Calculated properties

Compound & Space group & Case & Method & Remark & Result \\
\hline
hydroxylated monoclinic ZrO2(001), with 7.5 bridging OH per nm², after replacing 0.9 OH per nm² by F & - & reaction OH(surface) + HF(g) → F(surface) + H2O(g), 1.07 nm² cell & HSE06//r2SCAN+rVV10 & not checked against measurements & average reaction energy from zero to this coverage -0.51 eV \\
tetragonal In & I4/mmm & bct, sheared along [1-11] on (011), all other stress components zero & r2SCAN & in r2SCAN the structure is unstable, or nearly so, even before it's strained; so low a stress is rough, and there may be a later peak & true shear stress τ at γ = 1.4% 0.07 GPa; true shear stress τ at γ = 3.5% 0.15 GPa; true shear stress τ at γ = 5.2% 0.20 GPa; true shear stress τ at γ = 6.1% 0.22 GPa; true shear stress τ at γ = 7% 0.23 GPa; true shear stress τ at γ = 7.4% 0.23 GPa \\